Formula & Case & Theory & Remark & Share of the valence band maximum on layer 6 from the bottom [%] & Conduction band minimum relative to the vacuum above (at 0.53 of the way from Γ to K) [eV] & Share of the conduction band minimum on layer 1 from the bottom [%] & Share of the conduction band minimum on layer 2 from the bottom [%] & Share of the conduction band minimum on layer 3 from the bottom [%] & Share of the conduction band minimum on layer 4 from the bottom [%] \\
\hline
a 6-layer stack of WS2 in AbA BcB CaC AbA CaC AbA stacking & sites lettered from the bottom, anions in capitals & rev-vdW-DF2 with spin-orbit coupling & not checked against measurements & 6 & -4.486 & 30 & 36 & 21 & 8 \\